When a neutral Se vacancy in Ba3SSe2 in P-3m1 (24-atom cell) is calculated with DFT (PBEsol) (remark: doubtful: the moment doesn't fit the electron count, so bands are partly filled on this k-mesh), the total spin moment per cell is 1.111 μ_B and the largest atomic spin magnetic moment is 0.013 μ_B.
When BaCuSbSe3(010) surface in #11 (thickness t = 4.1 Å) is calculated with DFT (PBEsol), the IP is 4.39 eV.
We ran DFT (r2SCAN) on a zinc substitutional on aluminum in YAlC in #63 (on 1 of 12 sublattice sites) and found that its substitution energy is 0.66 eV.
We ran TM on a neutral tantalum-on-titanium antisite in Ti2TaMoS8 in #44 (24-atom cell, chemical potentials of the pure elements) (remark: doubtful: it includes the strain energy of another functional's geometry) and found that its formation energy E_f is 0.50 eV.